Computed values

According to optB88-vdW, a sheet of Hf4TiSSe9 in Cm (2 layers) has an ionization potential of 5.68 eV.
According to SG4, Ti substituting for Ta (site 1 of 2) in Ta4W5Mo in P4/mmm (1 in 16) (remark: doubtful: it includes the strain energy of another functional's geometry) has a substitution energy of 0.36 eV.
At the LDA level, a (010)-oriented Ni2GeSi surface in Pmc2_1 (5.6 Å film) shows a density of states within about 0.2 eV of the Fermi level of 0.641 states/eV per atom.
According to GGA-PBEsol, copper germanium telluride (Cu2GeTe3) in Cm has a volume of 26.2 Å³/atom.
At the GGA-PBEsol level, a (100)-oriented In5P4As surface in I-4 (18.7 Å film) shows a calculated band gap of 0.80 eV.
According to rMS-RPBEl, BaSbO3 in R-3 has a volume of 15.7 Å³/atom.
At the r2SCAN+D3(BJ) level, CaAlAsO in P6_3mc shows a hole mass (harmonic mean over directions) of 0.350 m_e.
At the r2SCAN+SOC level, iodine on the tellurium site (I(Te)) in Sc6CuTe2 in P-62m (1 in 6) shows a density of states within about 0.4 eV of the Fermi level of 0.972 states/eV per atom.